Calculated properties

## NbW<sub>3</sub>S<sub>8</sub> in Pmm2, neutral vacant S site (site 3 of 4), cell size N<sub>atoms</sub> = 24
GFN1-xTB (tight binding) results
density of states N(E) averaged over approximately E<sub>F</sub> ± 0.4 eV: 0.197 states/eV per atom

## Pd<sub>8</sub>In<sub>2</sub>Se in P4/mmm
PBE results
density of states N(E) averaged over approximately E<sub>F</sub> ± 0.4 eV: 0.349 states/eV per atom

## SiSn in R-3m
PBEsol results
density of states N(E) averaged over approximately E<sub>F</sub> ± 0.4 eV: 0.257 states/eV per atom

## Co2PtPd in Cmmm, neutral Pd vacancy, 32-atom cell
PBE results
density of states N(E) averaged over approximately E<sub>F</sub> ± 0.4 eV: 1.304 states/eV per atom
near-E<sub>F</sub> spin polarization: -69.11 %
total spin magnetic moment of the cell: 35.91 μB
highest spin magnetic moment among all atomic sites: 1.942 μB

## LaRuSi in P4/nmm, Ni dopant on a Ru site, 1 out of 8
PBEsol results
density of states N(E) averaged over approximately E<sub>F</sub> ± 0.4 eV: 0.631 states/eV per atom

## PtPdTe<sub>2</sub>Se<sub>2</sub> in Pm, P dopant on a Te site (next to 2 Pd and 1 Pt), 1 out of 8
PBE results
density of states N(E) averaged over approximately E<sub>F</sub> ± 0.4 eV: 0.361 states/eV per atom

## B2 TiRu, W dopant on a Ti site, 25% W-doped
r²SCAN results
remark: doubtful
density of states N(E) averaged over approximately E<sub>F</sub> ± 0.4 eV: 0.755 states/eV per atom

## NbWTe2Se2, two-dimensional crystal
PBEsol results
remark: doubtful
density of states N(E) averaged over approximately E<sub>F</sub> ± 0.4 eV: 0.537 states/eV per atom

## Sn3Si4Ge in R3
optB86b-vdW results
density of states N(E) averaged over approximately E<sub>F</sub> ± 0.4 eV: 0.261 states/eV per atom

## Cu<sub>3</sub>Al in Pmmm, neutral vacant Al site, cell size N<sub>atoms</sub> = 32
PBEsol results
density of states N(E) averaged over approximately E<sub>F</sub> ± 0.4 eV: 0.298 states/eV per atom

## Zr<sub>4</sub>CrN<sub>5</sub> in Immm, neutral vacant Zr site (site 1 of 2), cell size N<sub>atoms</sub> = 30
r²SCAN results
density of states N(E) averaged over approximately E<sub>F</sub> ± 0.4 eV: 0.239 states/eV per atom
near-E<sub>F</sub> spin polarization: 1.87 %
total spin magnetic moment of the cell: 8.62 μB
highest spin magnetic moment among all atomic sites: 2.552 μB

## NbV in Pm-3m
LDA (VWN) results
density of states N(E) averaged over approximately E<sub>F</sub> ± 0.4 eV: 1.594 states/eV per atom
direction-averaged Drude plasma frequency: 8.223 eV
directionally averaged resistivity–mean free path product: 3.689 10⁻¹⁶ Ω m²

## Fe<sub>2</sub>AlB<sub>2</sub> in Cmmm, C dopant on a B site, 25% C-doped
PBE results
remark: doubtful: the average over energy may be far from the value at the Fermi level itself, and can even change the other way
density of states N(E) averaged over approximately E<sub>F</sub> ± 0.4 eV: 0.433 states/eV per atom

## Mg<sub>2</sub>Pb in P-3m1, neutral Mg on the Pb site, cell size N<sub>atoms</sub> = 27
PBEsol results
density of states N(E) averaged over approximately E<sub>F</sub> ± 0.4 eV: 0.416 states/eV per atom

## TiFe<sub>3</sub>N in Pm-3m
PBEsol results
remark: doubtful
density of states N(E) averaged over approximately E<sub>F</sub> ± 0.4 eV: 0.840 states/eV per atom
near-E<sub>F</sub> spin polarization: 15.70 %
highest spin magnetic moment among all atomic sites: 0.502 μB

## Ga<sub>3</sub>PSb<sub>2</sub> in P3m1, neutral vacant P site, cell size N<sub>atoms</sub> = 24
PBEsol results
density of states N(E) averaged over approximately E<sub>F</sub> ± 0.4 eV: 0.269 states/eV per atom

## TiW in Pm-3m
PBEsol results
density of states N(E) averaged over approximately E<sub>F</sub> ± 0.4 eV: 1.432 states/eV per atom

## WSiC2 in P63mc, Ga substituting for Si, 25% Ga
r²SCAN results
density of states N(E) averaged over approximately E<sub>F</sub> ± 0.4 eV: 0.396 states/eV per atom

## tetragonal BaFe<sub>2</sub>As<sub>2</sub>, Co dopant on a Fe site, 10% Co-doped
vdW-DF-cx results
density of states N(E) averaged over approximately E<sub>F</sub> ± 0.4 eV: 0.750 states/eV per atom

## BaPd<sub>2</sub>As<sub>2</sub> in P4/mmm
rev-vdW-DF2 results
density of states N(E) averaged over approximately E<sub>F</sub> ± 0.4 eV: 0.558 states/eV per atom

## KInSn in F-43m, neutral vacant Sn site, cell size N<sub>atoms</sub> = 24
optB88-vdW results
density of states N(E) averaged over approximately E<sub>F</sub> ± 0.4 eV: 0.277 states/eV per atom

## PbSi<sub>3</sub>Ge<sub>4</sub> in P-4m2, neutral vacant Ge site (next to 4 Si), cell size N<sub>atoms</sub> = 32
revPBE results
density of states N(E) averaged over approximately E<sub>F</sub> ± 0.4 eV: 0.207 states/eV per atom

## Zr<sub>2</sub>CN in R-3m, B dopant on a C site, 25% B-doped
LDA results
density of states N(E) averaged over approximately E<sub>F</sub> ± 0.4 eV: 0.253 states/eV per atom

## TiNb<sub>2</sub>Mo<sub>4</sub> in Cm, Sn dopant on a Nb site (14-fold site), 1 out of 8
r2SCAN+SOC results
density of states N(E) averaged over approximately E<sub>F</sub> ± 0.4 eV: 0.725 states/eV per atom

## Be in P6<sub>3</sub>/mmc, neutral lattice vacancy, cell size N<sub>atoms</sub> = 36
PBE results
density of states N(E) averaged over approximately E<sub>F</sub> ± 0.4 eV: 0.103 states/eV per atom

## PdSe<sub>2</sub> in Pa-3
r²SCAN results
density of states N(E) averaged over approximately E<sub>F</sub> ± 0.4 eV: 0.568 states/eV per atom

## GeSi<sub>3</sub>C<sub>3</sub>Sn in P3m1
GFN1-xTB (tight binding) results
density of states N(E) averaged over approximately E<sub>F</sub> ± 0.4 eV: 0.086 states/eV per atom

## ZrTe<sub>2</sub>, two-dimensional structure
WC results
density of states N(E) averaged over approximately E<sub>F</sub> ± 0.4 eV: 0.318 states/eV per atom

## TaWSe<sub>4</sub> in P-6m2
LDA results
density of states N(E) averaged over approximately E<sub>F</sub> ± 0.4 eV: 0.374 states/eV per atom

## NbWS<sub>2</sub>Se<sub>2</sub> in P-6m2
LAK results
density of states N(E) averaged over approximately E<sub>F</sub> ± 0.4 eV: 0.352 states/eV per atom

## TaMoS4 in P-6m2
PBEsol results
remark: doubtful
density of states N(E) averaged over approximately E<sub>F</sub> ± 0.4 eV: 0.327 states/eV per atom

## Ti<sub>2</sub>NbN<sub>3</sub> in I4/mmm
r²SCAN results
density of states N(E) averaged over approximately E<sub>F</sub> ± 0.4 eV: 0.429 states/eV per atom